Computed values

According to HSE06 on r²SCAN geometries, an O atom (bonded to 2 In and 1 Zn; to 1 In and 2 Zn without the defect; 2.58 Å from the defect) at an O vacancy holding two H (charge 0; as two H on metals; the missing O was bonded to 2 Ga and 1 Zn; nearest metals Zn at 1.7 Å, Ga at 2.0 Å, Ga at 2.7 Å, Zn at 2.8 Å and Zn at 3.5 Å) in a-InGaZnO4 at a low density of 5.24 g/cm³ (remark: such values missed their lab check; a learned potential made the glass; includes a lasting rearrangement of the glass) has a quadrupole coupling C_Q of ¹⁷O of 4.10 MHz.